According to RPBE//rev-vdW-DF2, the reaction Si3H8* + I* → SiH3SiH2SiH2* + HI* on Si-terminated TaSi2(10-12) precovered with 6.5 I per nm² (cell cross-section 1.53 nm^2) (remark: not checked against measurements; the surface itself rearranges; an adsorbed state may be short-lived; it may split as it lands; the search may have missed a lower arrangement of the layer) has a reaction energy with each species adsorbed separately of 1.10 eV.
At the rev-vdW-DF2//r2SCAN+rVV10 level, the reaction HBr(g) → Br(surface) + 1/2 H2(g) on initially bare Mo(211), after adsorbing 16.5 Br per nm² (0.97 nm² cell) (remark: r2SCAN+rVV10 missed its lab check; a rebuilt layer, which a real surface needn't reach; r2SCAN+rVV10's magnetism here may be an artefact) shows a mean energy of reaction for building up this coverage from zero of -1.06 eV.
According to HSE06, extra O atom at an interstitial site near the amorphous Al2O3/amorphous InGaZnO4 interface (d = 4.4 Å from interface 1 into a-InGaZnO4, bonding: 2 O (q = +2), 2 Ga + 1 Zn (q = -2)) (remark: one site in one model; the defect moves or rebonds away from this site) has a net spin moment, q = -2 of 0.00 Bohr magnetons, a minimum bond length at the O atom (O–Ga bond), charge state -2 of 1.803 Å and a net atomic charge on the O atom from IAO population analysis, charge state -2 of -0.91 e.
According to transition-state theory on r2SCAN+rVV10, one adsorbed molybdenum atom at a step with a triangular microfacet (B type) on the (111) surface of iridium (remark: this method missed its lab check on barriers; the adatom is metastable, as it's lower once it enters or rearranges the surface) has a downhill hop rate across the step edge, per path, 25 °C of 870 s⁻¹ and a downhill hop rate across the step edge, per path, 100 °C of 75000 s⁻¹.
According to r²SCAN, Co on Hf's site in HfSiO4 [I41/amd] (in its lowest form at each charge) (remark: the supercell may bias an open shell's anisotropy; a doubtful electronic state; not checked against measurements) has a lowest eigenvalue of the elastic dipole tensor in charge state 0 (positive for lattice expansion) of -8.5 eV, a middle principal value of the elastic dipole tensor Pij at q = 0 (positive = expands the crystal) of -8.5 eV and an elastic dipole tensor, max. principal value (q = 0, > 0 for expansion) of -5.5 eV.
At the HSE06 on r2SCAN geometries level, an O atom (bonded to 2 In and 2 Zn; 3.05 Å from the defect) at an O vacancy (charge 0; the missing O was bonded to 2 In and 2 Zn; nearest metals Zn at 1.7 Å, In at 1.9 Å, In at 2.3 Å, Zn at 2.3 Å and Zn at 2.9 Å) in a-InZnO (In:Zn = 1:5) (remark: such values missed their lab check; a learned potential made the glass; it may ionize in a larger cell) shows a ¹⁷O quadrupole coupling constant (C_Q) of 3.34 MHz.
At the r²SCAN level, an isolated 0.63 nm thick (01-12) slab of Pt2Al3 [P-3m1, #164] (at 300 K, for charge transport in the [2-1-10] direction in a slab of 9 atomic planes) (remark: not checked against measurements) shows a G_ball/W (ΔEF = -0.2 eV) of 4.72 G₀/nm, a G_ball/W (ΔEF = -0.1 eV) of 4.80 G₀/nm, a G_ball/W (ΔEF = +0.1 eV) of 3.91 G₀/nm and a G_ball/W (ΔEF = +0.2 eV) of 3.49 G₀/nm.
According to r²SCAN, an O atom (bonded to 1 In and 2 Ga; 2.78 Å from the defect) at an O vacancy with one H 3.1 Å away (charge -1; as H on metal; the missing O was bonded to 3 Ga; the metals nearest to the vacant site are Ga at 1.6 Å, Ga at 2.3 Å, Ga at 2.6 Å, Ga at 3.0 Å and Zn at 3.2 Å) in a-InGaZnO (In:Ga:Zn = 1:4:1) (remark: not checked against measurements; a learned potential made the glass; it may ionize in a larger cell; metals trap two of the electrons, and in HSE06 such forms are almost never as stable as charge +1; includes a lasting rearrangement of the glass; without the cell's charged background, about 0.2 eV higher per unit of positive charge; with the core hole its sign may differ) has an O 1s BE shift (initial state only) vs. mean O BE of the defect-free film of 0.10 eV and an initial-state contribution to the O 1s binding energy shift, referenced to the same atom with no defect present of -0.27 eV.
According to HSE06, the sulfur-tin pair (S_O–Sn_Hf) in monoclinic HfO2 (charge -1, spin 1/2, on the O site with 3 Hf at a mean 2.08 Å, about C1 symmetry, nucleus: O with 3 Hf at 2.07 to 2.12 Å, 5.01 Å from the atom with the most spin) (remark: this charge is never the stable one; the sign means little, as η is near 1) has a ¹⁷O CQ of 1.34 MHz and a quadrupolar asymmetry parameter ηQ of 0.97.
According to HSE06 on r2SCAN+rVV10 geometries, the polar Pca2₁ phase of HfO2 with 6.25 cat.% Sn ((001) thin film, in-plane biaxial strain -2%, one Hf30Sn2O64 quasirandom supercell, homogeneous ferroelectric switching along the Pbcm path in which O²⁻ penetrates the cation planes) (remark: not checked against measurements) has a polarisation switching barrier of 163.2 meV per formula unit.
At the HSE06 on r2SCAN geometries level, an O atom (bonded to 1 In, 1 Ga and 1 Zn; 3.18 Å from the defect) at an O vacancy holding two H (charge +2; as one H on metal and a hydroxyl; the missing O was bonded to 1 Ga and 2 Zn; nearest metals Ga at 1.9 Å, Zn at 2.0 Å, Zn at 2.5 Å, Ga at 3.3 Å and Zn at 3.4 Å) in a-InGaZnO (In:Ga:Zn = 1:1:2) (remark: such values missed their lab check; a learned potential made the glass) shows a ¹⁷O quadrupole coupling constant (C_Q) of 6.11 MHz.
According to harmonic transition-state theory on r2SCAN+rVV10//rev-vdW-DF2, the elementary step CH2CHNCCH2* → CH2CNCCH2* + H* at the Co/Si-terminated (110) surface of CoSi2 (remark: the same calculation in rev-vdW-DF2 missed its lab check on barriers) has a log10 of the reverse reaction rate per site in s⁻¹ at unit coverages and 300 °C of 6.9 and a log10 of the fraction of gas-phase collisions with the surface that lead to reaction at 300 °C of 0.0.
According to LAK on r2SCAN geometries, an In atom (neighbours O at 2.10, 2.15, 2.15, 2.18, 2.20 and 2.27 Å; nearest metal In at 3.17 Å; 4.59 Å from the defect) at an O vacancy holding one H (charge 0; as H on metal; the missing O was bonded to 1 In, 2 Ga and 1 Zn; nearest metals Ga at 1.8 Å, In at 1.9 Å, Zn at 2.6 Å, Ga at 2.6 Å and In at 3.6 Å) in amorphous In-Ga-Zn oxide (In:Ga:Zn = 1:2:1) (remark: not checked against measurements; a learned potential made the glass; the isotropic part lacks core polarization; this form is never the stable one in HSE06) has an A_iso(¹¹⁵In) of 77.8 MHz, a principal value of A(¹¹⁵In) with the smallest magnitude of 74.4 MHz, a second-strongest principal hyperfine coupling to the indium-115 nucleus of 74.9 MHz and a ¹¹⁵In A-tensor principal value (largest by absolute value) of 84.1 MHz.
At the binary-encounter-Bethe (BEB) theory on G0W0 levels//ωB97X-D3(BJ) level, gaseous ZrF4 (name: zirconium tetrafluoride) (remark: not checked against measurements) shows a maximum total ionisation cross section by electron impact of 8.35 Å² and an energy of the electron-impact ionisation cross-section maximum of 115 eV.
According to rev-vdW-DF2//r2SCAN+rVV10, the reaction 1/2 I2(g) → I(surface) on Si(100) slab with I surface coverage of 3.4 atoms per square nanometre, built from the bare p(2×2) surface with buckled dimers (1.18 nm^2 surface supercell) (remark: r2SCAN+rVV10 missed its lab check on metals) has a mean energy of reaction for building up this coverage from zero of -1.87 eV and an average reaction energy from 1.7 per nm² to this coverage of -1.87 eV.
At the r²SCAN level, a single O atom inserted into amorphous Cu50Ta50 (single-cell value, strongest binding site, Ta neighbor distances 2.02/2.05/2.09/2.11 Å, w/o ZPE) (remark: not checked against measurements; a learned potential made the glass) shows a solution energy per atom at the energetically most favourable site, relative to spin-triplet O2(g) of -4.08 eV.